Simulation summary

Within r²SCAN+rVV10, a Mo atom (in ClMoO2; bonded to 2 O and Cl, and to 2 Si and Ti of the surface) of reacted MoO2Cl2 (split into ClMoO2 (on Si and Ti) and Cl (on Ti)) on bare C54-TiSi2(001) (coverage 0.64 per nm²) (remark: the thin slab distorts; the surface is metastable, as it has a lower form; other products may be lower) is found to have a perpendicular height above the outermost heavy atom of the adsorbate-free substrate of 1.8 angstrom.

The reaction Ru(tmm)(CO)3 → Ru(tmm)(CO)2* + CO (Ru(tmm)(CO)3 = tricarbonyl(trimethylenemethane)ruthenium) at a full inhibitor layer of aniline (bound by aniline + OH* → C6H6N* + H2O; 2.3 per nm²), less one molecule per cell, on hydroxylated monoclinic ZrO2(-111), with 4.5 bridging OH per nm² (1.33 nm² cell, gas at 10 Pa) was studied in transition-state theory on ωB97M-V//r²SCAN+rVV10 (remark: not checked against measurements; an unconfirmed saddle; with estimated vibrations), where its Arrhenius activation energy referenced to the adsorbed state at 250 °C equals 1.82 eV, its log10 of the rate constant from the adsorbed state in s⁻¹ at 250 °C equals -4.5, its decadic logarithm of the reverse reaction rate constant, k in s⁻¹, at 250 °C equals 6.6 and its log10 of the reactive sticking probability at 250 °C equals -11.5.

the reaction Ru(Me-amd)2(CO)2(g) + 1/8 chd(g) → Ru(s) + 2 CH3NC(CH3)NCH2(g) + 2 CO(g) + 3/4 CH4(g) (Me-amd: N,N'-dimethylacetamidinate, chd: 1,3-cyclohexadiene) was studied in ωB97M-V with measured sublimation enthalpies (remark: this method missed its lab check), where its reaction enthalpy at 298 K equals 2.35 eV.

a freestanding SnO₂ thin film with (001) surfaces and 4 cation layers derived from the orthorhombic α-PbO₂-type structure (Pbcn) (pristine surface, indexed using lattice parameters 4.7, 5.7 and 5.2 Å) was studied in r²SCAN+rVV10 (remark: this method missed its lab check; it may have no barrier to the lower form; only metastable), where its cation layer 1–2 spacing change vs. bulk (layer 1 on the higher-E_vac side) equals -1.0 %, its cation layer 2–3 spacing change vs. bulk (layer 1 on the higher-E_vac side) equals 2.1 % and its cation layer 3–4 spacing change vs. bulk (layer 1 on the higher-E_vac side) equals 0.3 %.

an O vacancy holding one H in amorphous InGaZnO4 (cooled at 3 K/ps) (charge +1, with H bonded to Ga at 1.68 Å, Zn at 1.76 Å, and 2.63 Å from the nearest O) was studied in DFT (r2SCAN) (remark: a learned potential made the glass; this method's wavenumbers just missed their lab check), where its wavenumber of the stiffest harmonic H mode equals 1480 cm-1 and its Bader charge of H equals -0.48 e.

An H atom (of a hydroxyl; nearest O at 0.966 and 2.20 Å; its O has Ga at 1.89 Å (which has 4 O), Zn at 2.19 Å (5 O)) at interstitial H (charge -1; as a hydroxyl; nearest metals Ga at 2.4 Å, Zn at 2.7 Å, Ga at 2.9 Å, In at 3.1 Å and In at 3.2 Å) in amorphous In-Ga-Zn oxide (In:Ga:Zn = 1:3:2) was studied in DFT (r2SCAN) (remark: such values missed their lab check, which had only other elements; a learned potential made the glass; metals trap two of the electrons, and in HSE06 such forms are almost never as stable as charge +1; includes a lasting rearrangement of the glass), where its ²H quadrupole coupling C_Q (eQV_zz/h) equals 0.302 MHz and its electric-field-gradient (EFG) asymmetry η equals 0.04.

Within DFT (PBEsol), atomic hydrogen adsorbed on the (111) surface of copper (Cu) [Fm3̄m, #225] (unreconstructed vicinal (557), A-type steps, 12.4 Å terraces, one H per 7.6 Å of step, H in an fcc site at the step, bound to 1 edge and 2 terrace Cu atoms) (remark: converged only to about 0.04 eV) is found to have a work function change relative to the clean surface of 0.05 eV.

Within RPBE, titanium nitride (TiN) [Fm3̄m, #225] (at a fixed hydrostatic pressure of −2 GPa) is found to have a unit cell dimension a of 4.284 angstrom. When TiN (cubic, Fm-3m) at ambient pressure is measured, a = 4.24 Å (298 K).

the gas-phase dissociative ionization e⁻ + Ir(CO)(PF3) → Ir(CO) + PF3⁺ + 2 e⁻ was studied in B2GP-PLYP-D3(BJ)//ωB97X-D3(BJ) (remark: not checked against measurements), where its thermochemical threshold at 0 K equals 13.18 eV.

gaseous CoCl2Br (name: bromodichlorocobalt) was studied in ωB97X-D3(BJ), where its harmonic frequency 1 of 6 (lowest to highest) equals 90 cm-1, its harmonic frequency 2 of 6 (lowest to highest) equals 102 cm-1, its harmonic frequency 3 of 6 (lowest to highest) equals 103 cm-1, its harmonic frequency 4 of 6 (lowest to highest) equals 301 cm-1, its harmonic frequency 5 of 6 (lowest to highest) equals 431 cm-1 and its harmonic frequency 6 of 6 (lowest to highest) equals 477 cm-1.

A surface O atom (bonded to 3 Hf, and to Hf of the adsorbate; 1.3 Å below the adsorbate-free surface's top heavy atom) beside reacted Hf(NMe2)4 (split into C6H18HfN3 (on Hf and O) and C2H7N (with H from the slab, with no bond to the surface)) on surface-hydroxylated m-HfO₂(1̄11) (2.3 OH_t and 2.3 OH_br per nm²) (adsorbed at an areal density of 0.76/nm²) was studied in PBEsol ΔSCF on r²SCAN+rVV10 geometries (remark: its lab check passed, but had no case like this; other products may be lower), where its O 1s core-electron binding energy (CEBE) from the adsorbate-free substrate's vacuum level on a scale anchored to one measured line equals 535.26 eV and its O 1s core-level shift with respect to the substrate line equals -0.08 eV.

An In atom (bonded to 5 O and 1 H; to 5 O without the defect; 2.21 Å from the defect) at an O vacancy holding one H (charge +1; as H on metal; the missing O was bonded to 4 In; nearest metals In at 2.0 Å, In at 2.5 Å, In at 2.6 Å, In at 3.0 Å and In at 3.7 Å) in In₂O₃ with an amorphous structure was studied in LAK on r²SCAN geometries (remark: such values missed their lab check, which had only other elements; a learned potential made the glass), where its nuclear quadrupole interaction constant C_Q(¹¹⁵In) equals 317 MHz.

Within transition-state theory on r²SCAN on r²SCAN+rVV10 geometries, one HCl molecule in amorphous carbon-doped silicon oxide (SiCOH) with a methyl/Si molar ratio of unity (represented by Si₂₂C₂₂O₃₃H₆₆) (remark: not checked against measurements; the glass is a bond-switching model; may hold only below about 10^5 Pa; uncertain by an order of magnitude or more; a real film may be far more permeable; in some cells a lower path may be missing, or the top is approximate, as no saddle converged, or one of the path's saddles is unconfirmed, so the barrier may be too low) is found to have a log10 P (P in mol m⁻¹ s⁻¹ Pa⁻¹, dilute gas, 25 °C, median of 5 cells) of -20.0.

the BF(OH)⁺ + F + 2e⁻ channel in electron ionization of gaseous BF₂(OH) was studied in ωB97M-V//ωB97X-D3(BJ) (remark: not checked against measurements), where its thermochemical threshold at 0 K equals 14.77 eV.

Substitutional palladium (PdAu) in gold (Au) [Fm3̄m, #225] was studied in DFT (PBEsol) (remark: this method missed its lab check), where its trace of the relaxation volume tensor equals -2.7 Å³, its formation energy sensitivity to equibiaxial tensile strain in the (111) plane, ∂E_form/∂ε equals 19 meV/% and its strain derivative of the defect formation energy under uniaxial tension along [100] equals 2 meV/%.

Co_W at the (110) stacking fault in tungsten disilicide (WSi₂) [I4/mmm, #139] (fault vector 1/4[11̄1]) was studied in RPBE on r²SCAN geometries (remark: not checked against measurements; the guest's magnetic state differs between sites), where its segregation energy at the site closest to the fault plane (negative = bound) equals 0.071 eV and its segregation energy at the lowest-energy site near the fault (negative = bound) equals -0.318 eV.